{"compound": "KNaHg2Br6", "space_group": "R-3", "system": "(11-20) surface, 14.2 Å film", "method": "LDA", "remark": "doubtful: it includes the strain energy of another functional's geometry", "surface energy [J m⁻²]": 0.20}
{"compound": "Ga4 Sr3", "space_group": "Immm, #71", "system": "(100) slab, 6.4 Å film", "method": "HSE06", "remark": "doubtful: it includes the strain energy of another functional's geometry", "surface energy [J m⁻²]": 0.77}
{"compound": "O6 Os2 Sr1", "space_group": "P-31m, #162", "system": "(10-11) slab, 13.6 Å film", "method": "vdW-DF3-opt2", "remark": "doubtful: it includes the strain energy of another functional's geometry", "surface energy [J m⁻²]": 0.92}
{"compound": "Cu1 Ge1 Si1 Ti1", "space_group": "P4/nmm, #129", "system": "(101) slab, 10.0 Å film", "method": "LDA", "remark": "doubtful: it includes the strain energy of another functional's geometry", "surface energy [J m⁻²]": 2.17}